DFT results

When an isolated sheet of monoclinic Hf<sub>4</sub>S<sub>7</sub>Se (Cm, no. 8) (1 monolayer) is calculated with r²SCAN+D3(BJ), the E<sub>vac</sub> − E<sub>VBM</sub> is 6.48 eV.

We ran DD-r²SCANH on a neutral N-on-P antisite (site 2 of 5) in Ga5AlNP5 (Pm) (24-atom cell) and found that its calculated max. energy gap near E<sub>F</sub> is 1.023 eV and its calculated HOMO-LUMO gap is 1.023 eV.

We ran r2SCAN on a (001) slab of monoclinic HgKS (C2/m, no. 12) (7.1 Å thin film) and found that its E<sub>vac</sub> − E<sub>VBM</sub> is 3.22 eV.

When a (11-20) slab of rhombohedral InAg<sub>3</sub>Au (R3m, no. 160) (7.4 Å thin film) is calculated with LDA, the average DOS within approximately ±0.2 eV of the Fermi level is 0.281 states/eV per atom.

When scandium incorporated on the zirconium sublattice (next to 12 Al and 4 Zr) in rhombohedral Al<sub>8</sub>Zr<sub>3</sub>Y (R3m, no. 160) (1-in-12 replacement) is calculated with HSE06, the average DOS within approximately ±0.4 eV of the Fermi level is 0.309 states/eV per atom.

We ran HSE12s on a (11-20) slab of trigonal Zn<sub>2</sub>MgSrGe<sub>2</sub> (P-3m1, no. 164) (6.4 Å thin film) and found that its work function φ is 4.08 eV.

We ran BEEF-vdW on a (110) slab of orthorhombic ZrHf<sub>2</sub>N (Pnna, no. 52) (9.4 Å thin film) (remark: doubtful: it includes the strain energy of another functional's geometry) and found that its surface formation energy is 2.16 J/m².

When tetragonal ZnRh<sub>3</sub>Nb<sub>2</sub> (P4/mmm, no. 123) is calculated with v2-sregTM, the average DOS within approximately ±0.2 eV of the Fermi level is 0.809 states/eV per atom.

We ran rev-vdW-DF2 on rhombohedral InSb<sub>2</sub>Te<sub>4</sub> (R-3m, no. 166) and found that its formation energy from the elements is -0.16 eV atom⁻¹.

When Rh8In (I4/mmm) is calculated with WC, the average DOS within approximately ±0.2 eV of the Fermi level is 1.638 states/eV per atom.

When orthorhombic Al<sub>6</sub>Fe<sub>4</sub>Cr (Immm, no. 71) is calculated with PBEsol, the average distance d<sub>avg</sub> from Cr to the 8 nearest atoms is 2.590 angstrom.

When a neutral In-on-Au antisite (site 2 of 2) in Au4InSb (P2/c) (24-atom cell) is calculated with TASK, the average DOS within approximately ±0.4 eV of the Fermi level is 0.319 states/eV per atom.

We ran PET-OMat-S (machine-learned potential) on hexagonal Zn<sub>3</sub>CuPd<sub>2</sub>Hf<sub>3</sub> (P-62m, no. 189) and found that its formation energy from the elements is -0.45 eV atom⁻¹.

We ran r2SCAN on vanadium incorporated on the cadmium sublattice in monoclinic HgCd<sub>2</sub>Te<sub>3</sub> (C2, no. 5) (doped with 5.56% vanadium) and found that its total magnetic moment per cell is 3.002 μB and its maximum local spin moment is 2.572 μB.

We ran PET-OMat-S (machine-learned potential) on cadmium incorporated on the indium sublattice (next to 4 S) in rhombohedral In<sub>6</sub>Se<sub>3</sub>S<sub>5</sub> (R3m, no. 160) (1-in-12 replacement) and found that its ΔE<sub>sub</sub> is -0.62 eV.

We ran PBEsol on tetragonal AlIn<sub>7</sub>Ba<sub>2</sub> (P-4m2, no. 115) and found that its average DOS within approximately ±0.4 eV of the Fermi level is 0.307 states/eV per atom.